Calculated properties

formula  case  functional  remark  result
monoclinic HfO2(-111), bare before 3.1 nm⁻² of HCl was added  recoil ejection of HfCl from the surface, 25.35 eV center-of-mass recoil of HfCl along the outward normal, with its Hf atom 2.47 Å below the highest atom and 5 Hf-O bonds to the substrate, cell area 1.31 nm², T = 0 K, one trajectory  r2SCAN molecular dynamics  -  increase in potential energy at t = 277.3 fs 17.88 eV; increase in potential energy at t = 317.8 fs 17.41 eV
(2×1)-O phase on Mo(110), with half a monolayer of O in threefold hollow sites  recoil ejection of Mo from the surface, kick along the outward normal to Mo, 10 Mo-Mo and 2 Mo-O bonds to the surface, 1.12 Å below the highest atom, 1.12 nm² cell at 0 K, one trajectory at 11.75 eV recoil  r2SCAN molecular dynamics  -  increase in potential energy at t = 10.6 fs 1.36 eV; increase in potential energy at t = 23.12 fs 2.62 eV; increase in potential energy at t = 36.78 fs 4.30 eV; increase in potential energy at t = 49.12 fs 5.30 eV; increase in potential energy at t = 65.78 fs 6.01 eV; increase in potential energy at t = 83.78 fs 7.45 eV
bare (100)-oriented TiN surface  one impact of a neutral 25 eV Kr atom, at normal incidence, aim 0.1 Å from the highest Ti, passing 0.10 Å from Ti at depth 0.2 Å and 0.10 Å from N at depth 2.2 Å, slab at T = 0 K, depths relative to the highest host atom (positive below, negative above)  r2SCAN molecular dynamics  one trajectory, not a mean  increase in potential energy at t = 77.2 fs 17.48 eV; increase in potential energy at t = 110.7 fs 10.40 eV; increase in potential energy at t = 131.1 fs 9.53 eV; increase in potential energy at t = 148 fs 6.88 eV; increase in potential energy at t = 185.3 fs 8.30 eV; increase in potential energy at t = 202.2 fs 7.88 eV
bare MgO(100) modified by 2:1 Cl-for-O replacement (5.7/nm²)  recoil ejection of Mg from the surface, single recoil event of 11.52 eV, Mg knocked outward at 0° to the surface normal, starting 1.42 Å below the highest atom, 6 Mg-Cl bonds to the substrate, 1.41 nm² supercell at 0 K  r2SCAN molecular dynamics  -  increase in potential energy at t = 125.96 fs 9.58 eV
MoS2 monolayer  one impact of a neutral 25 eV Xe atom, normal incidence, aimed 0.1 Å from the highest Mo atom, path passing 1.77 Å from one top S and 1.80 Å from another, slab at 0 K, depth below the host's highest atom (negative above)  r2SCAN molecular dynamics  one trajectory, not a mean  increase in potential energy at t = 1.3 fs -0.03 eV; increase in potential energy at t = 11.6 fs 0.08 eV; increase in potential energy at t = 22.4 fs 0.90 eV; increase in potential energy at t = 33.5 fs 4.16 eV; increase in potential energy at t = 46.4 fs 10.92 eV; increase in potential energy at t = 69.2 fs 17.16 eV
CH3-functionalized amorphous SiO2 (4.1 Si-CH3 per nm²)  one impact of a neutral 25 eV Ar atom, 0° incidence, line of flight 1.54 Å from O located 3.2 Å under the top and 1.40 Å from O located 5.8 Å under the top, surface temperature 0 K, depths relative to the host's highest atom, below positive  r2SCAN molecular dynamics  the total energy wasn't well conserved; one trajectory, not a mean; a learned potential made the glass  increase in potential energy at t = 465.2 fs 3.99 eV; increase in potential energy at t = 505.7 fs 3.29 eV
initially clean Al(100) surface with Cl at a coverage of 3.1 × 10¹⁴ cm⁻²  recoil ejection of AlCl from the surface, kick along the outward normal to the group fragment of 1 Al and 1 Cl as a whole with ligands that it shared with its neighbours, which has 6 Al-Al and 1 Cl-Al bonds to the surface and whose Al lies 3.98 Å below the highest atom, 1.27 nm² cell at 0 K, one trajectory after a recoil of 4.351 eV  r2SCAN molecular dynamics  -  increase in potential energy at t = 159.24 fs 3.21 eV; increase in potential energy at t = 202.1 fs 2.80 eV; increase in potential energy at t = 252.74 fs 3.03 eV; increase in potential energy at t = 307.28 fs 3.13 eV; increase in potential energy at t = 357.93 fs 2.85 eV
β-Si3N4(0001) with 6.0 NH2 and 6.0 NH per nm², after adding 2.7 HCl per nm²  one impact of a neutral 25 eV Ar atom, incident along the normal, aimed at a point 0.1 Å from the highest Si atom, on a line that passes 1.66 Å from H 4.3 Å above the top and 1.73 Å from N 3.3 Å above the top, slab at 0 K, depths below the host's highest atom, negative above it  r2SCAN molecular dynamics  the total energy wasn't well conserved; one trajectory, not a mean  increase in potential energy at t = 1.2 fs -0.01 eV; increase in potential energy at t = 7.1 fs 0.01 eV; increase in potential energy at t = 13 fs 0.25 eV; increase in potential energy at t = 18.9 fs 1.10 eV; increase in potential energy at t = 25 fs 2.17 eV; increase in potential energy at t = 31.2 fs 2.18 eV
initially bare Si(100), with buckled dimers (p(2×2)), then modified (added H: 13.5 per nm²)  recoil ejection of H from the surface, kick along the outward normal to the H atom, which has 1 H-Si bond to the surface and is outermost, 1.18 nm² cell at 0 K, one trajectory after a recoil of 4.337 eV  r2SCAN molecular dynamics  -  increase in potential energy at t = 1.93 fs 0.78 eV; increase in potential energy at t = 4.19 fs 2.09 eV; increase in potential energy at t = 7.17 fs 3.07 eV; increase in potential energy at t = 11.07 fs 3.50 eV; increase in potential energy at t = 17.61 fs 3.77 eV
initially clean W(110) surface with O at a coverage of 7.1 × 10¹⁴ cm⁻²  recoil ejection of W from the surface, kick along the outward normal to W, 10 W-W and 2 W-O bonds to the surface, 1.15 Å below the highest atom, 0.85 nm² cell at 0 K, one trajectory at 14.09 eV recoil  r2SCAN molecular dynamics  -  increase in potential energy at t = 14.88 fs 1.68 eV; increase in potential energy at t = 28.01 fs 3.21 eV; increase in potential energy at t = 45.08 fs 5.11 eV; increase in potential energy at t = 63.06 fs 5.77 eV; increase in potential energy at t = 81.06 fs 7.72 eV; increase in potential energy at t = 105.05 fs 10.00 eV